Simulation summary

According to r2SCAN meta-GGA, TiCrPd6 (P4/mmm) has a nearest neighbours (Pd–Pd) of 2.73 Å, a nearest neighbours (Ti–Pd) of 2.73 Å and a nearest neighbours (Cr–Pd) of 2.75 Å.

According to r2SCAN meta-GGA, Ta5NbRu6 (Immm) has a nearest neighbours (Ta–Ru) of 2.62 Å and a nearest neighbours (Ta–Nb) of 2.83 Å.

At the r2SCAN meta-GGA level, Al6Cu6Pu (Immm, #71) shows a nearest neighbours (Cu–Cu) of 2.49 Å, a nearest neighbours (Cu–Al) of 2.52 Å and a nearest neighbours (Pu–Al) of 2.97 Å.

At the r2SCAN meta-GGA level, RuCo3La2Ge4 (P-4m2, #115) shows a nearest neighbours (Co–Ge) of 2.36 Å, a nearest neighbours (Ru–Ge) of 2.39 Å and a nearest neighbours (La–Ge) of 3.24 Å.

According to r²SCAN+rVV10, PbCaNa2Cl6 (R3, #146) has a nearest neighbours (Na–Cl) of 2.71 Å, a nearest neighbours (Ca–Cl) of 2.72 Å and a nearest neighbours (Pb–Cl) of 2.86 Å.

At the r2SCAN meta-GGA level, Ca2InSbO6 (C2/m) shows a nearest neighbours (Sb–O) of 1.98 Å, a nearest neighbours (In–O) of 2.13 Å and a nearest neighbours (Ca–O) of 2.31 Å.

According to r²SCAN+rVV10, MnBiSe3 (P21/m, #11) has a nearest neighbours (Mn–Se) of 2.52 Å and a nearest neighbours (Bi–Se) of 2.82 Å.

At the r²SCAN+rVV10 level, NpNa2GeTe4 (P2/m, #10) shows a nearest neighbours (Ge–Te) of 3.00 Å, a nearest neighbours (Np–Te) of 3.01 Å and a nearest neighbours (Na–Te) of 3.20 Å.

At the r²SCAN+U level, CoCs3O4 (Pnma, #62) shows a nearest neighbours (Co–O) of 1.73 Å and a nearest neighbours (Cs–O) of 2.94 Å.

At the r²SCAN+rVV10 level, KPCl6 (F-43m, #216) shows a nearest neighbours (P–Cl) of 2.16 Å and a nearest neighbours (K–Cl) of 3.35 Å.

According to r2SCAN meta-GGA, ordered AuAlSe1.5S0.5 (C2, #5) has a nearest neighbours (Al–S) of 2.35 Å, a nearest neighbours (Al–Se) of 2.35 Å and a nearest neighbours (Au–S) of 2.38 Å.

At the r2SCAN meta-GGA level, PdMnAs (P21/m, #11) shows a nearest neighbours (Mn–As) of 2.56 Å and a nearest neighbours (Pd–As) of 2.59 Å.

According to r2SCAN meta-GGA, WTa3 (Cmmm, #65) has a nearest neighbours (Ta–W) of 2.76 Å and a nearest neighbours (Ta–Ta) of 2.84 Å.

According to r²SCAN+rVV10, PaCuTlSe4 (P21/m, #11) has a nearest neighbours (Cu–Se) of 2.36 Å, a nearest neighbours (Pa–Se) of 2.73 Å and a nearest neighbours (Tl–Se) of 3.21 Å.

According to r²SCAN+rVV10, In2TbRbI6 (R3, #146) has a nearest neighbours (Tb–I) of 3.02 Å, a nearest neighbours (In–I) of 3.39 Å and a nearest neighbours (Rb–I) of 3.53 Å.

According to r²SCAN+rVV10, AlGaZnTe2Se2 (P1, #1) has a nearest neighbours (Al–Se) of 2.41 Å, a nearest neighbours (Ga–Se) of 2.44 Å, a nearest neighbours (Zn–Se) of 2.47 Å and a nearest neighbours (Ga–Te) of 2.61 Å.